HSE06 hybrid DFT predicts that carbon substituting for boron in boron nitride (space group F-43m) (charge 0, spin 1/2, about C3v symmetry, nucleus: B with 4 N at 1.49 to 1.58 Å, 2.82 Å from the atom with the most spin, mean of 3 alike) (remark: this charge is never the stable one) has a quadrupole coupling eQVzz/h of ¹¹B of -0.83 MHz, a field-gradient asymmetry η of 0.35, a net spin on the atom (in its Voronoi cell) of 0.003 electrons, a net s spin on the atom (in its PAW sphere) of -0.001 electrons and a net p spin on the atom (in its PAW sphere) of -0.002 electrons.